DFT results

Compound & Case & Method & Remark & Result \\
\hline
one He atom on free-standing monolayer 1H-MoS2 with two S vacancies, one in each face and as close as they can be & activated complex for permeation & r²SCAN+rVV10 & bonds of the sheet break open & distance d from the membrane midplane 0.01 angstrom; lateral distance from the defect center 1.23 angstrom; Bader charge on He -0.13 e; closest He···Mo contact distance between guest and sheet 1.77 angstrom; hole enlargement (displacement away from the guest in the sheet plane, averaged over the nearest atoms) 0.33 angstrom; largest sheet-atom displacement 0.39 angstrom \\
antipolar orthorhombic (Pbca) ZrO2 with Ge on 3.12% of the cation sites and uncompensated vacancies on 3.12% of the O sites & stress-free, one quasi-random Zr31GeO62 cell & r²SCAN & not checked against measurements & pseudocubic short-axis length 5.037 angstrom; intermediate-length cell edge in the pseudocubic setting 5.108 angstrom; max(a$_{pc}$, b$_{pc}$, c$_{pc}$) 5.274 angstrom \\